Calculated properties

Compound	System	Method	Remark	Result
interstitial H near the SiO₂/4H-SiC interfaces on both polar faces (model 3)	1.7 Å into the 4H-SiC from interface 1, the Si face, (0001), of 4H-SiC against SiO2, bonded to 1 C at charge +1, bonded to 3 Si at charge -1, Fermi level at the VBM of 4H-SiC, against H2 molecules	HISS	one site in one model; not checked against measurements	formation energy, charge state +1 -0.21 eV; formation energy, charge state 0 2.63 eV; formation energy, charge state -1 4.45 eV
In-Ga-O in the amorphous phase (In:Ga at. ratio 2:1)	O atom (bonded to 2 In and 1 Ga; 1.49 Å from the defect) at interstitial H (charge +1; as a hydroxyl; nearest metals Ga at 2.4 Å, Ga at 2.4 Å, Ga at 2.4 Å, In at 2.8 Å and In at 2.9 Å)	HSE06 on r2SCAN geometries	such values missed their lab check; a learned potential made the glass; the sign means little, as η is near 1	oxygen-17 quadrupolar coupling C_Q 2.85 MHz